First-principles data

| Formula | Method | Remark | Result |
|---|---|---|---|
| amorphous Al₀.₅Mg₀.₂₆Si₀.₂₄Ox | HSE06 hybrid DFT | a learned potential made the glass | calculated E_gap (incl. tail states) 5.30 eV |
| amorphous Zn₀.₄₈Mg₀.₃In₀.₁₂Ga₀.₁Ox | r2SCAN meta-GGA | a learned potential made the glass | static dielectric constant ε0 11.7 |